TiVW4N6 (space group Pm), S replacing N (site 4 of 6), site fraction 1/12 / GGA-PBEsol / ΔE_sub 2.63 eV
hexagonal close-packed Ni, substitutional Si impurity, site fraction 1/36 / GGA-PBEsol / ΔE_sub -1.91 eV
Ba4SeTe3 (space group Pmmm), Sb substituting for Te (site 2 of 2), 1 in 12 / HSE / ΔE_sub 2.72 eV
TaTe4 (space group C2/c), Zn replacing Ta, site fraction 1/6 / GGA-PBEsol (remark: doubtful) / ΔE_sub 1.93 eV
K2InBiCl6 (space group R3), Sr replacing K (site 2 of 2), site fraction 1/8 / r²SCAN / ΔE_sub -0.38 eV
Ba2ScZrO6 (space group Fm-3m), S replacing O, site fraction 1/18 / r²SCAN / ΔE_sub 3.03 eV
HfPtNi4 (space group F-43m), Cu replacing Pt, site fraction 1/4 / r²SCAN / ΔE_sub 0.96 eV
YScPt2 (space group Fm-3m), Hf substituting for Sc, 1 in 8 / MACE-MPA-0 (machine-learned potential) / ΔE_sub 0.53 eV